Calculated properties

Task: estimate the MACE-MPA-0 (machine-learned potential) result for Au3In2Sb in No. 12.
Answer: volume 22.4 Å³/atom

Task: estimate the PET-OMAD-S (machine-learned potential) result for ScInN2 in No. 166.
Answer: volume 11.8 Å³/atom

Task: estimate the GFN1-xTB (tight binding) result for SnGe in Iba2.
Answer: volume 25.1 Å³/atom

Q: What does PET-OMat-S (machine-learned potential) give for YScAlN3 in Pmmm?
A: The volume is 11.8 Å³/atom.